Computed values

Al(CH3)2/Ru(0001); r²SCAN+rVV10//rev-vdW-DF2 (remark: the same calculation in rev-vdW-DF2 missed its lab check; some starts fell apart, so it may be short-lived); formation energy referenced to solid Al and gas-phase CH4 and H2 -0.57 eV